DFT-PBEsol run on In2NBi in P4/nmm, on the lattice of La2NBi finished: mean nearest-neighbour distance = 2.545 angstrom, average first-shell bond length around the In site = 2.420 angstrom
r²SCANh run on La2PbZrO6 in #146 finished: energy at which optical absorption first reaches 10 per micrometre = 4.269 eV, 589 nm reflectivity = 14.13 %, refractive index at 589 nm = 2.205, imaginary refractive index (589 nm) = 0.000, refractive index at 193 nm = 2.805, imaginary refractive index (193 nm) = 1.183
DFT-HSE06 run on Cd2Zn4SeTe5 in P3m1 finished: volume = 30.0 Å^3/atom
HSE06+D3(BJ) run on Hf3Ti2Se9Te in #156 (remark: doubtful: the average over energy may be far from the value at the Fermi level itself, and can even change the other way) finished: density of states N(E) averaged over approximately EF ± 0.4 eV = 0.160 states/eV per atom
DFT-r2SCAN run on hafnon (HfSiO4), uniaxial strain ∥ [001]: -0.5% (remark: doubtful: two programs disagree under PBEsol) finished: hole eff. mass (directional harmonic avg.) = 2.352 m₀
WC run on Co2Pb5 in #166 finished: volume = 23.8 Å^3/atom
PET-OMAD-S (machine-learned potential) run on BaCaTe2 in P4/mmm finished: volume = 37.2 Å^3/atom
DFT (LDA) run on CsMg2Zn2As3 in #47 (remark: doubtful: it includes the strain energy of another functional's geometry) finished: E_form = -0.49 eV per atom
DFT-r2SCAN run on PbMg2Se2Te in #156 finished: E_form = -1.03 eV per atom
PET-OMAD-S+D3(BJ) (machine-learned potential) run on NbNO2F6 in #12, pressure: 1 GPa finished: volume = 13.2 Å^3/atom
PBEsol+DMFT run on MnAu5 in #59, -2.4% biaxial strain parallel to (100) finished: largest local d moment surviving at long times in the paramagnet = 3.901 μB, maximum instantaneous local moment of a d shell = 3.981 μB
DFT-r2SCAN run on Sc4C2SbAs in P-6m2, +1% biaxial strain in the (11-20) plane, other dimensions held finished: mean nearest-neighbour distance = 2.481 angstrom, minimum first-shell coordination distance d_min of As = 2.792 angstrom, largest As–ligand distance in the first coordination shell = 2.814 angstrom
DFT-r2SCAN run on ZnTe in #181, -1.2% biaxial strain parallel to (11-20) finished: electron effective mass = 0.09 m₀; vs expt.: unstrained ZnTe (cubic, F-43m): electron mass = 0.122 m_e
SevenNet-0 (machine-learned potential) run on ZnSiSe in #156, pressure: 1 GPa finished: volume = 18.3 Å^3/atom
PET-OMat-S (machine-learned potential) run on FeHf2Si2 in P4/mbm finished: elastic constant C11 = -783.3 GPa, elastic constant C12 = 1144 GPa, elastic constant C13 = 112.8 GPa, elastic constant C33 = 242.5 GPa, elastic constant C44 = 120.8 GPa
DFT-PBEsol run on Ga2Al2PSb3 in #1, ordered P1 structure with 42% unlike-atom pairs finished: volume = 26.5 Å^3/atom
vdW-DF2 run on smithsonite (ZnCO3) in #167 finished: electron effective mass = 0.64 m₀
rVV10 run on P in #221, pressure: 2.5 GPa finished: density of states N(E) averaged over approximately EF ± 0.2 eV = 0.334 states/eV per atom, average Fermi velocity = 15.34 10⁵ m/s
HSE06@PBE run on WO3 in #113 finished: calculated smallest valence-to-conduction band gap at the same k-point = 2.697 eV; vs expt.: WO3 (P21/c): smallest direct gap = 3.5 eV (direct optical gap, photoelectrochemical)
DFT-PBEsol run on MgMnW2O8 in #3, parallel spin alignment finished: magnetization M = 0.42 μ_B/atom
DFT-r2SCAN run on CdSnZn2Te4 in #12 finished: density of states N(E) averaged over approximately EF ± 0.2 eV = 0.143 states/eV per atom
DFT-HSE06 run on tetragonal SrSnO3, uniaxial strain ∥ [110]: -3.6% finished: avg. transverse strain εT = 0.893 %
MACE-MPA-0 (machine-learned potential) run on PbZrPI in #160 (remark: doubtful: it relaxed to a cell whose proportions differ from the given one's by over 8%) finished: lowest optical-branch frequency at the BZ center (negative for an imaginary mode) = 58.17 cm-1
DFT-r2SCAN run on PtPd2Al in #69 finished: largest Pd–ligand distance in the first coordination shell = 3.087 angstrom